First-principles data

* Nb$_{7}$S$_{8}$ (P3m1, #156): r²SCAN permittivity at 633 nm (ε1) 7.8, permittivity at 633 nm (ε2) 16
* Ba$_{2}$Ir$_{3}$NiSn$_{4}$ (P$\bar{4}$m2, #115): r²SCAN permittivity at 633 nm (ε1) -4.2, permittivity at 633 nm (ε2) 16
* Sc3PtAg2 (Cmmm): r²SCAN permittivity at 633 nm (ε1) -4.2, permittivity at 633 nm (ε2) 7.2
* Bi$_{2}$InPd$_{7}$Sb$_{2}$ (C2/m, #12): r²SCAN permittivity at 633 nm (ε1) -14, permittivity at 633 nm (ε2) 21
* Rh$_{7}$Y (Fm$\bar{3}$m, #225): r²SCAN permittivity at 633 nm (ε1) -26, permittivity at 633 nm (ε2) 23
* AuHfPd (Cmmm, #65): r²SCAN permittivity at 633 nm (ε1) 12, permittivity at 633 nm (ε2) 8.7
* HfMoTi$_{2}$ (P4/mmm, #123): r²SCAN permittivity at 633 nm (ε1) -2.0, permittivity at 633 nm (ε2) 23
* MoV$_{4}$ (R$\bar{3}$m, #166): r²SCAN permittivity at 633 nm (ε1) 0.19, permittivity at 633 nm (ε2) 26
* SrYIn6 (P4/mmm): r²SCAN permittivity at 633 nm (ε1) -22, permittivity at 633 nm (ε2) 21
* Al$_{2}$CuPd (P4/mmm, #123): r²SCAN permittivity at 633 nm (ε1) 2.3, permittivity at 633 nm (ε2) 19
* Hg$_{2}$Rh (P4/mmm, #123): r²SCAN permittivity at 633 nm (ε1) -1.8, permittivity at 633 nm (ε2) 7.2
* Al$_{3}$Rh$_{2}$RuSc$_{3}$ (P$\bar{6}$2m, #189): r²SCAN permittivity at 633 nm (ε1) 6.6, permittivity at 633 nm (ε2) 13
* CaPd$_{6}$Sc$_{5}$ (Cmmm, #65): r²SCAN permittivity at 633 nm (ε1) -5.6, permittivity at 633 nm (ε2) 6.1
* AlCa$_{2}$Cu$_{4}$Ge$_{3}$ (P$\bar{4}$m2, #115): r²SCAN permittivity at 633 nm (ε1) -4.3, permittivity at 633 nm (ε2) 11
* B$_{2}$Ca$_{3}$Ni$_{7}$ (R$\bar{3}$m, #166): r²SCAN permittivity at 633 nm (ε1) -5.9, permittivity at 633 nm (ε2) 15
* Ag$_{3}$Pd$_{4}$Sn (I4/mmm, #139): r²SCAN permittivity at 633 nm (ε1) -6.9, permittivity at 633 nm (ε2) 15
* BaSr5Au4 (C2/m): r²SCAN permittivity at 633 nm (ε1) -7.6, permittivity at 633 nm (ε2) 6.4
* Li$_{2}$Mg$_{2}$PdRhZn$_{2}$ (P$\bar{4}$m2, #115): r²SCAN permittivity at 633 nm (ε1) -12, permittivity at 633 nm (ε2) 9.3
* C$_{2}$La$_{6}$NO$_{3}$ (C2/m, #12): r²SCAN permittivity at 633 nm (ε1) 3.7, permittivity at 633 nm (ε2) 4.2
* Al$_{3}$Ir$_{2}$NiSc$_{2}$Zr (Amm2, #38): r²SCAN permittivity at 633 nm (ε1) 2.3, permittivity at 633 nm (ε2) 21
* AuGe$_{3}$Pt$_{4}$Y$_{2}$ (P$\bar{4}$m2, #115): r²SCAN permittivity at 633 nm (ε1) -3.4, permittivity at 633 nm (ε2) 10
* Al$_{4}$CoGe$_{2}$La$_{2}$ (I4/mmm, #139): r²SCAN permittivity at 633 nm (ε1) 6.4, permittivity at 633 nm (ε2) 16
* CaLa$_{2}$Mg$_{9}$ (R$\bar{3}$m, #166): r²SCAN permittivity at 633 nm (ε1) -15, permittivity at 633 nm (ε2) 16
* H$_{4}$NTe$_{2}$ (I$\bar{4}$2m, #121): r2SCAN+rVV10 permittivity at 633 nm (ε1) -9.1, permittivity at 633 nm (ε2) 0.87
* ordered Sr$_{0.5}$Ca$_{2.5}$Cd$_{2}$ (P4/mmm, #123): r²SCAN permittivity at 633 nm (ε1) -5.9, permittivity at 633 nm (ε2) 6.4
* Ga$_{3}$La$_{3}$Si$_{2}$ (Cmcm, #63): r²SCAN permittivity at 633 nm (ε1) 2.7, permittivity at 633 nm (ε2) 19
* GaNi$_{2}$Ti$_{2}$ (P4/mbm, #127): r²SCAN permittivity at 633 nm (ε1) 1.5, permittivity at 633 nm (ε2) 32
* ScNi2Al (P63/mmc): r²SCAN permittivity at 633 nm (ε1) 1.9, permittivity at 633 nm (ε2) 15
* La8Cu2Au (C2/m): r²SCAN permittivity at 633 nm (ε1) -13, permittivity at 633 nm (ε2) 24
* AgAu$_{4}$Ca (F$\bar{4}$3m, #216): r²SCAN permittivity at 633 nm (ε1) -7.7, permittivity at 633 nm (ε2) 11
* MoNb$_{6}$Ru (Pm$\bar{3}$, #200): r²SCAN permittivity at 633 nm (ε1) -4.7, permittivity at 633 nm (ε2) 41
* CaGe$_{2}$Pd$_{2}$ (I4/mmm, #139): r²SCAN permittivity at 633 nm (ε1) -5.7, permittivity at 633 nm (ε2) 11